With hybrid DFT (HSE06), we obtain for a Ge atom (bonded to 3 Si at 2.39 to 2.47 Å; 2.0 Å from the defect's centre; 6.6 Å into the Si0.75Ge0.25 from the interface) at a Ge vacancy (charge -1; spin moment 1 μB; 7.7 Å into the Si0.75Ge0.25 from the interface) in a stack of SiO$_{2}$/strained-Si$_{0.75}$Ge$_{0.25}$(001) (in-plane lattice constant of Si) (remark: one small model of the interface; the alloy is an ordered stand-in) an intrinsic-atomic-orbital (IAO) charge of Ge (ground state) of -0.20 e.
With hybrid DFT (HSE06), we obtain for a Ge atom (bonded to 1 O at 1.80 Å and 2 Ge at 2.59 to 2.62 Å; 0.0 Å from the defect's centre; 0.3 Å into the Ge from the interface) at a Ge dangling bond (backed by two Ge and one O) (charge -1; 0.3 Å into the Ge from the interface) in a stack of GeO$_{2}$/Ge(001) stack (remark: one small model of the interface) an intrinsic-atomic-orbital (IAO) charge of Ge (ground state) of 0.42 e.
Calculations on a Ge atom (bonded to 4 Si at 2.41 to 2.62 Å; 3.5 Å from the defect's centre; 6.4 Å into the Si0.75Ge0.25 from the other interface) at a Ge vacancy (charge -2; 7.6 Å into the Si0.75Ge0.25 from the interface) in a stack of Si$_{0.75}$Ge$_{0.25}$ grown pseudomorphically on Si(001) with hybrid DFT (HSE06) (remark: one small model of the interface) yield an intrinsic-atomic-orbital (IAO) charge of Ge (ground state) of -0.17 e.